We ran GGA-PBE on MnP-type NiSi in Pnma (+1% uniaxial strain along [010]) and found that its density of states N(E) averaged over approximately E$_F$ ± 0.2 eV is 0.241 states/eV per atom.

When fluorite-type LaH$_2$ is calculated with PBEsol+SOC, the density of states N(E) averaged over approximately E$_F$ ± 0.2 eV is 0.315 states/eV per atom and the average electron speed at the Fermi level is 5.113 10⁵ m/s.